{"compound": "NbN", "space_group": "P-6m2", "system": "C migration by the interstitial mechanism, at rest C takes a site of N and pushes that atom out, in the fastest direction, within the (001) plane, under 1 bar each of CH4 and H2, as if the solution stayed dilute and no compound formed", "method": "r2SCAN + harmonic transition-state theory", "remark": "not checked against measurements", "log10 P (permeability in atoms/m/s, T = 100 °C)": -83.9, "log10 P (permeability in atoms/m/s, T = 400 °C)": -34.0, "log10 P (permeability in atoms/m/s, T = 800 °C)": -10.6}
{"compound": "amorphous multicomponent oxide with In, Ga and Zn cations in a mole ratio of 5:1:3", "system": "O atom (bonded to 2 In and 1 Zn; to 2 In and 2 Zn without the defect; 2.79 Å from the defect) at an O vacancy holding one H (charge -1; as H on metal; the missing O was bonded to 2 In and 2 Zn; nearest metals In at 1.7 Å, In at 2.0 Å, Zn at 2.3 Å, Zn at 2.9 Å and Ga at 3.6 Å)", "method": "r²SCAN", "remark": "such values missed their lab check; a learned potential made the glass; it may ionize in a larger cell; metals trap two of the electrons, and in HSE06 such forms are almost never as stable as charge +1", "¹⁷O quadrupolar coupling constant C_Q [MHz]": 4.65, "electric field gradient asymmetry parameter": 0.18}
{"compound": "free-standing (111) slab of cubic (Fm-3m) ZrO2 with 5 cation layers", "system": "2 O replaced by 2 F apiece on each surface per 45 Å² cell", "method": "r2SCAN+rVV10", "remark": "not checked against measurements; the film left that phase as it relaxed, and what it became depends on the search; the bare film was held to its symmetry", "oxygen-to-fluorine substitution energy of the bare film per O replaced by 2 F (reactant HF, byproduct H2O, negative if favorable) [eV]": -2.406}
{"compound": "OH-terminated amorphous InGaZnO4 (6.9 OH nm⁻²)", "system": "band of the Hf-O stretch of O bonded to Hf and two Zn (mixed with the symmetric Zn-O stretch of O bonded to Hf and two Zn; one mode per cell) at the reacting site before the step O-H* + O-HfCl3* → (O)2HfCl2* + HCl (earlier: HfCl4 binds at O-H and loses Cl as HCl), simulation cell of 1.2 nm²", "method": "rev-vdW-DF2", "remark": "such values missed their lab check in r2SCAN+rVV10; one small patch, and a learned potential made the glass", "harmonic wavenumber [cm-1]": 706}
{"compound": "hydroxylated (0001) surface of wurtzite ZnO, with bridging OH at 5.6 nm⁻²", "system": "etch step *Zn + *OH + HF(g) + HF(g) → *Zn-F + HF(g) + H2O(g) (HF turning OH into H2O, with a second HF as the proton's relay), in-plane cell area of 1.08 nm²", "method": "HSE06-D3(BJ)//r2SCAN+rVV10", "remark": "not checked against measurements; the polar slab has an unscreened field; the product is barely a minimum", "reaction energy from separated reactants to adsorbed products [eV]": -2.42, "E_des (both gaseous products together) [eV]": 2.00}
{"compound": "Hf(NEtMe)4 adsorbed on bare Si0.5Ge0.5(100), with buckled dimers (p(2×2))", "system": "coverage 0.41 per nm², intact", "method": "r2SCAN+rVV10", "remark": "one random arrangement of the alloy", "q_ads (Bader, net) [e]": -0.27, "vacuum energy level shift on adsorption [eV]": -0.94}
{"compound": "ferroelectric orthorhombic hafnia", "system": "Si_Hf-Ti_Hf, charge -3, spin 3/2, about C1 symmetry, nucleus: Hf with 7 O at 2.09 to 2.19 Å, 3.91 Å from the atom with the most spin", "method": "r2SCAN on HSE06 geometries", "remark": "hardly checked against measurements for such a metal; a state with opposed spins is lower; the ground state is unsure; the electron may be partly the host's own; the isotropic part lacks core polarization", "isotropic hyperfine coupling constant of ¹⁷⁷Hf [MHz]": 3.63, "¹⁷⁷Hf dipolar HFC A_dip (A∥ = A_iso + 2A_dip) [MHz]": 0.18}
{"compound": "GaEt3 adsorbed on bare Ni(111)", "system": "coverage 1.20 per nm², intact", "method": "r2SCAN+rVV10", "remark": "this method missed its lab check; at best metastable, as a reacted form is lower in r2SCAN+rVV10", "ΔE_ads (negative means binding) [eV]": -1.74}
{"compound": "zinc-blende gallium arsenide", "system": "Ti_i, charge state +1, 3 unpaired electrons, free-carrier scattering neglected, defect concentration 1 × 10²⁰ cm⁻³", "method": "PBEsol (partly with r2SCAN force constants) + T-matrix and Boltzmann transport", "remark": "the same calculation in r2SCAN missed its lab check on dopants that give free carriers; the defect's scattering is probably a little low; leaves out scattering by the defect's spin or reorientation", "average inverse relaxation time for phonon-defect scattering at 0.5 THz (force-constant change ΔK only) [ns⁻¹]": 0.018, "average inverse relaxation time for phonon-defect scattering at 1 THz (force-constant change ΔK only) [ns⁻¹]": 0.38, "average inverse relaxation time for phonon-defect scattering at 1.5 THz (force-constant change ΔK only) [ns⁻¹]": 6.9, "average inverse relaxation time for phonon-defect scattering at 2 THz (force-constant change ΔK only) [ns⁻¹]": 62, "average inverse relaxation time for phonon-defect scattering at 3 THz (force-constant change ΔK only) [ns⁻¹]": 73, "average inverse relaxation time for phonon-defect scattering at 4 THz (force-constant change ΔK only) [ns⁻¹]": 57}
{"compound": "wurtzite ZnO with Na on 4.17% of the cation sites and compensating vacancies on 2.08% of the O sites", "system": "zero stress, single Zn46Na2O47 SQS, homogeneous polarization switching via the nonpolar h-BN-like phase", "method": "LDA", "remark": "not checked against measurements", "energy barrier to polarisation reversal, ΔE_b [meV per formula unit]": 97.5, "total energy change on polarization reversal with the dopant configuration frozen [meV per formula unit]": 1.1, "P_s along c (ΔP/2) [μC/cm²]": 83.9}
{"compound": "Sc2O3 in the amorphous state", "system": "one He atom, guest in the most stable position of one cell, its centre 2.06 Å from the nearest atom of the empty glass, nearest guest–host pair He–Sc at 2.29 Å", "method": "rev-vdW-DF2 on r2SCAN+rVV10 geometries", "remark": "not checked against measurements; a learned potential made the glass", "energy of solution from the gas phase (negative if energetically favourable) [eV]": 0.51}
{"compound": "rhombohedral LAO", "system": "Si_Al-H_i, charge state 0", "method": "r²SCAN", "QTAIM charge of a single Al atom 4.2 Å away from the defect centre [e]": 2.52, "QTAIM charge of a single La atom 5.1 Å away from the defect centre [e]": 2.13}
{"compound": "amorphous In-Ga-Zn oxide (In:Ga:Zn = 2:1:1)", "system": "O atom (bonded to 2 Ga and 1 Zn; to 2 Ga and 2 Zn without the defect; 2.45 Å from the defect) at an O vacancy holding two H (charge +2; as one H on metal and a hydroxyl; the missing O was bonded to 1 In, 2 Ga and 1 Zn; nearest metals Ga at 1.7 Å, Zn at 2.0 Å, In at 2.2 Å, Ga at 2.9 Å and In at 3.8 Å)", "method": "LAK on r2SCAN geometries", "remark": "such values missed their lab check; a learned potential made the glass", "¹⁷O quadrupolar coupling constant C_Q [MHz]": 4.64}
{"compound": "aqueous cleavage of the Ge-Ge bond of Ge(OGeH3)(GeH3)2-GeH3 (a cluster model of germanium under its native oxide) by water", "system": "model with 3 extra explicit waters, reacting associatively in pure water", "method": "PBE0-D3(BJ)/SMD//B3LYP-D4", "remark": "this method missed its lab check; in ωB97M-V/SMD it lies below a neighboring minimum, so is no barrier from that side", "ΔG at 25 °C from the separated reactants to the first transition state (Ge–O bond formation with hydrogen transfer) [kJ/mol]": 120.7, "ΔG(TS3, H transfer) vs. separated reactants at 25 °C [kJ/mol]": 120.3}
{"compound": "gas-phase dissociative electron attachment e⁻ + Se(NH2)(NHtBu) → Se(NHtBu) + NH2⁻", "method": "PBE0-D3(BJ)//ωB97X-D3(BJ)", "remark": "not checked against measurements", "thermochemical threshold at 0 K [eV]": 1.62}
{"compound": "4H-SiC", "space_group": "P63mc", "system": "vanadium (V, which isn't a vacancy) on Si's site next to interstitial H, on the quasi-cubic site of Si, net spin 0 μB at charge +2 and 1 μB at charge +1", "method": "HSE", "remark": "such barriers missed their lab check, and real ones can be far lower", "Marcus barrier for conduction-band electron capture by the +2 charge state [eV]": 2.03, "height of the crossing point above the initial-state minimum in the configuration coordinate diagram, hole capture at q = +1 [eV]": 0.01, "hole capture barrier from Marcus theory (initial charge state +1) [eV]": 0.01}